{"formula": "Ti2Ni3Si", "sg": "P6_3/mmc, hexagonal", "case": "(10-12) face, spin-unpolarized", "xc": "DFT (PBEsol)", "surface energy per unit area [J m⁻²]": 2.47}
{"formula": "SrPdGe3", "sg": "I4mm, tetragonal", "case": "(1 0 3) face", "xc": "DFT (r2SCAN)", "surface energy per unit area [J m⁻²]": 0.85}
{"formula": "La2Rh2Cd", "sg": "P4/mbm", "case": "(210) surface", "xc": "DFT (LDA)", "remark": "perhaps lowered by a distortion", "surface energy per unit area [J m⁻²]": 1.11}
{"formula": "I3Br", "sg": "P-1, triclinic", "case": "(1 2 2) face", "xc": "r2SCAN+rVV10", "surface energy per unit area [J m⁻²]": 0.18}
{"formula": "MnNiAl2", "sg": "P4/mmm, tetragonal", "case": "(1 1 0) face", "xc": "DFT (r2SCAN)", "surface energy per unit area [J m⁻²]": 1.76}
{"formula": "ZrTi2Ge", "sg": "P4_2/n, tetragonal", "case": "(1 0 0) face", "xc": "r2SCAN+rVV10", "surface energy per unit area [J m⁻²]": 2.04}
{"formula": "Ca3CoC4", "sg": "C2/m, monoclinic", "case": "(0 0 1) face, spin-unpolarized", "xc": "DFT (r2SCAN)", "surface energy per unit area [J m⁻²]": 0.83}
{"formula": "CuNb2CS2", "sg": "P3m1, trigonal", "case": "(10-13) face", "xc": "DFT (r2SCAN)", "surface energy per unit area [J m⁻²]": 1.00}